Calculated properties

When a surface Si atom (bonded to 4 O, and to C of the adsorbate; 2.9 Å below the adsorbate-free surface's top heavy atom) beside intact adsorbed 1,3-dimethylimidazol-2-ylidene on SiO2 (amorphous, 4.1 surface F per nm²) (adsorbed at a surface density of 0.69 × 10¹⁴ per cm²) is calculated with HSE06 ΔSCF on r2SCAN+rVV10 geometries (remark: its lab check passed, but had no case like this; one small patch, and a learned potential made the glass; the surface is metastable, as it has a lower form), the Si 2p3/2 core-level binding energy (CLBE, from the surface's pre-adsorption vacuum level, aligned to one measured peak) is 109.00 eV and the Si 2p3/2 BE shift from the substrate signal is -0.57 eV. We ran r2SCAN+rVV10 on a surface O atom (bonded to W of the adsorbate; 4.6 Å above the adsorbate-free surface's top heavy atom) beside reacted WCl6 (split into Cl5OW (with O from the slab, on Al) and Cl (on Al)) on bare (0001) surface of α-Al2O3 (adsorbed at a surface density of 0.73 × 10¹⁴ per cm²) (remark: other products may be lower) and found that its oxygen–tungsten bond distance to the adsorbate is 1.67 Å. When layered hexagonal phase of AlN with zirconium on 6.25% of the cation sites and a compensating cation-vacancy concentration of 2.08% of those sites, constrained to stay flat (epitaxially strained to the (0001) plane of the wurtzite phase at +3% biaxial strain, single Al44Zr3N48 SQS) is calculated with GGA-PBEsol (remark: not checked against measurements), the film energy relative to the wurtzite-type film is 111.5 meV per formula unit. When the reaction SiH2I2* → SiH2I* + I* on Si-terminated CoSi2(111) precovered with 9.0 Cl per nm² (1.12 nm² cell) is calculated with harmonic transition-state theory on r2SCAN+rVV10//rev-vdW-DF2 (remark: the same calculation in rev-vdW-DF2 missed its lab check on clean surfaces' barriers; the surface itself rearranges; the layer rearranges into a higher form than its reference, and a lower one may exist; may include a further rebuilding of the surface; only an estimate, as no saddle converged), the log10 of the reverse rate constant in s⁻¹ at 300 °C, per site at unit coverages is 6.9. When the Al–H complex (Al_Ti–H_i) in rutile TiO2 (P4_2/mnm) (charge -1, spin 1/2, about C1 symmetry, nucleus: Ti with 6 O at 1.97 to 2.04 Å, with the most spin) is calculated with PBEsol on HSE06 geometries (remark: hardly checked against measurements for such a metal; the orbital term is left out, and may be large), the dipolar hyperfine constant T for ⁴⁷Ti (A∥ = a_iso + 2T) is 6.50 MHz. We ran rev-vdW-DF2 on a heterostructure of monolayer WSe2 on polar monolayer CuBiP2Se6 (cells: 2×2 on 1×1, polar layer: strained to match, dipole toward WSe2, Cu side at the interface) (remark: not checked against measurements) and found that its calculated electronic band gap is 0.96 eV. We ran r²SCAN on Co in fcc Ir (at the Σ3 (112)[1-10] STGB) (on Ir sites, solute coverage 2.76 atoms/nm²) and found that its nearest-neighbour Co–Ir spacing (minimum) is 2.65 Å, its Q_Bader of solute Co is 0.63 e and its solute-induced expansion normal to the boundary (relative to the clean boundary) is -0.05 Å. When polar orthorhombic (Pca21) Hf0.5Zr0.5O2 with Ge on 6.25% of the cation sites and Ce on 6.25% of the cation sites (stress-free, one quasi-random Hf14Zr14Ge2Ce2O64 cell, uniform polarization reversal with oxygen crossing the cation planes, through Pbcm) is calculated with r2SCAN+rVV10, the V‡ per cation site is 32.90 Å^3 and the calculated electronic band gap (at the transition state) is 2.31 eV.